Calculated properties

HISS gives O2 as a molecular interstitial in an amorphous oxide with cation composition In:Zn = 1:1 (remark: a learned potential made the glass; not checked against measurements, and a related check on crystals missed) a standard deviation over sites beside voids of the effective correlation energy U of 0.61 eV.